DFT (PBE) run on GaAlN₂ (space group P3m1, trigonal), -1.5% uniaxial strain parallel to [11̄00] finished: reciprocal of the direction-averaged inverse hole effective mass = 0.582 m_e, strain energy per atom = 2.318 meV atom⁻¹, axial stress under uniaxial loading (tensile positive) = -4.450 GPa
r2SCAN meta-GGA run on Ga₂In₂Se₃Te (space group P3m1, trigonal) (remark: doubtful: the gap is so narrow that the bands may be inverted) finished: reciprocal of the direction-averaged inverse hole effective mass = 0.290 m_e
DFT (PBEsol) run on AlScBi₂O₆ (space group P6̄m2, hexagonal) finished: reciprocal of the direction-averaged inverse hole effective mass = 1.401 m_e
DFT (PBE) run on In₂GeSiO₇ (space group Cm, monoclinic), (001) plane strained biaxially by +1.2% (remark: doubtful) finished: reciprocal of the direction-averaged inverse hole effective mass = 1.611 m_e
GFN1-xTB (tight binding) run on MoW₃S₆Se₂ (space group P3m1, trigonal), +3% uniaxial strain parallel to [112̄0] finished: reciprocal of the direction-averaged inverse hole effective mass = 0.678 m_e, strain energy per atom = 8.026 meV atom⁻¹, axial stress under uniaxial loading (tensile positive) = 4.718 GPa
WC run on Sn₃ZrS₈ (space group R3̄m, rhombohedral) finished: reciprocal of the direction-averaged inverse hole effective mass = 0.950 m_e
DFT (PBEsol) run on clinoenstatite (MgSiO3) (space group P21/c), +0.8% biaxial strain in the (010) plane (remark: doubtful) finished: reciprocal of the direction-averaged inverse hole effective mass = 5.775 m_e
DFT (PBEsol) run on AlCu₂LaO₄ (space group C2/m, monoclinic), at 10 GPa (remark: doubtful) finished: reciprocal of the direction-averaged inverse hole effective mass = 2.370 m_e
DFT (PBE) run on SiGe₅N₈ (space group Pm, monoclinic), +2.4% uniaxial strain parallel to [010] (remark: doubtful) finished: reciprocal of the direction-averaged inverse hole effective mass = 1.335 m_e, strain energy per atom = 7.758 meV atom⁻¹
PBE+D3(BJ) run on Janus SnSSe finished: reciprocal of the direction-averaged inverse hole effective mass = 0.691 m_e, VRH shear modulus G = 21.68 GPa, Young's modulus E in the Hill approximation = 54.07 GPa, stiffness matrix element C11 = 114.5 GPa, stiffness matrix element C12 = 30.96 GPa
DFT (PBEsol) run on aphthitalite (NaK₃S₂O₈), at 2.5 GPa (remark: doubtful) finished: reciprocal of the direction-averaged inverse hole effective mass = 4.035 m_e
PBE+D3(BJ) run on Na2BiSbO6 (space group R3) (remark: doubtful) finished: reciprocal of the direction-averaged inverse hole effective mass = 5.700 m_e
DFT (PBEsol) run on ZnMnC₂O₆ (space group R3̄, rhombohedral) (remark: doubtful) finished: reciprocal of the direction-averaged inverse hole effective mass = 3.357 m_e
r2SCAN meta-GGA run on Zn₆SeSTe₄ (space group P3, trigonal) finished: reciprocal of the direction-averaged inverse hole effective mass = 0.289 m_e
GFN1-xTB (tight binding) run on HfSi5N8 (space group Pm) finished: reciprocal of the direction-averaged inverse hole effective mass = 2.447 m_e, VRH shear modulus G = 54.56 GPa, Young's modulus E in the Hill approximation = 147.3 GPa, νH = 0.349, isotropic aggregate VP = 7.449 km/s
r2SCAN meta-GGA run on Al₄PAs₃ (space group Amm2, orthorhombic) finished: reciprocal of the direction-averaged inverse hole effective mass = 0.286 m_e, VRH shear modulus G = 46.62 GPa, Young's modulus E in the Hill approximation = 117.0 GPa, νH = 0.254, empirical Vickers hardness estimate = 7.040 GPa